Simulation summary

sapphire (aluminum(III) oxide), Ge interstitial migration, path: the lowest for long-range travel, charge +4 by r²SCAN (remark: a rival form or path lies close; not checked against measurements) -> diffusion barrier at -1.5% volume change under isotropic (hydrostatic) strain 3.749 eV, diffusion barrier at +1.5% volume change under isotropic (hydrostatic) strain 3.401 eV, migration barrier E_m (ε_biaxial = +2%, (001) plane) 3.449 eV, minimum hopping barrier among orientations at ε = -1% under uniaxial stress σ ∥ [100] 3.534 eV, minimum hopping barrier among orientations at ε = +1% under uniaxial stress σ ∥ [100] 3.510 eV
m-zirconium(IV) oxide, Cl–vacancy pair moving on the O sublattice, path: the lowest for long-range travel within one plane, charge +3 by r²SCAN (remark: a rival form or path lies close; not checked against measurements) -> diffusion barrier at -1.5% volume change under isotropic (hydrostatic) strain 1.691 eV, diffusion barrier at +1.5% volume change under isotropic (hydrostatic) strain 1.940 eV, migration barrier E_m (ε_biaxial = +2%, (001) plane) 1.658 eV, migration barrier E_m, uniaxially stressed along [100] to -1% strain 1.748 eV, migration barrier E_m, uniaxially stressed along [100] to +1% strain 1.904 eV
monoclinic hafnium(IV) oxide, Si–vacancy pair moving on the Hf sublattice, path: the lowest for long-range travel along one line, charge -4 by r²SCAN (remark: a rival form or path lies close; not checked against measurements) -> diffusion barrier at -1.5% volume change under isotropic (hydrostatic) strain 4.583 eV, diffusion barrier at +1.5% volume change under isotropic (hydrostatic) strain 5.056 eV, migration barrier E_m (ε_biaxial = +2%, (001) plane) 5.017 eV, migration barrier E_m, uniaxially stressed along [100] to -1% strain 4.843 eV, migration barrier E_m, uniaxially stressed along [100] to +1% strain 4.831 eV
3C-carborundum (F-43m, no. 216), Ga interstitial migration, path: the lowest for long-range travel, charge +3 by r²SCAN (remark: a rival form or path lies close; not checked against measurements) -> diffusion barrier at -1.5% volume change under isotropic (hydrostatic) strain 2.779 eV, diffusion barrier at +1.5% volume change under isotropic (hydrostatic) strain 2.699 eV, migration energy at -2% biaxial strain in the (001) plane for the most favorable orientation 2.804 eV, migration energy at +2% biaxial strain in the (001) plane for the most favorable orientation 2.661 eV, minimum hopping barrier among orientations at ε = -1% under uniaxial stress σ ∥ [110] 2.718 eV, minimum hopping barrier among orientations at ε = +1% under uniaxial stress σ ∥ [110] 2.686 eV
zinc-blende Si0.5Ge0.5 (F-43m, no. 216), S interstitial migration, an ordered alloy, path: the lowest for long-range travel, charge 0 by r²SCAN (remark: a rival form or path lies close; not checked against measurements) -> diffusion barrier at -1.5% volume change under isotropic (hydrostatic) strain 1.546 eV, diffusion barrier at +1.5% volume change under isotropic (hydrostatic) strain 1.540 eV, migration energy at -2% biaxial strain in the (001) plane for the most favorable orientation 1.152 eV, migration energy at +2% biaxial strain in the (001) plane for the most favorable orientation 1.339 eV, minimum hopping barrier among orientations at ε = -1% under uniaxial stress σ ∥ [110] 1.502 eV, minimum hopping barrier among orientations at ε = +1% under uniaxial stress σ ∥ [110] 1.562 eV